- C on Si's site near the interface of nitrided SiO2 on the polar faces of 4H-SiC, interface 1, nitrided SiO2 against the Si face ((0001)) of 4H-SiC, 3.2 Å into the 4H-SiC: DFT-r2SCAN (remark: one site in one model; the same calculation in HSE06 missed its lab check) (+1/0) charge transition level above the VBM of 4H-SiC 0.33 eV, (0/-1) charge transition level above the VBM of 4H-SiC 2.13 eV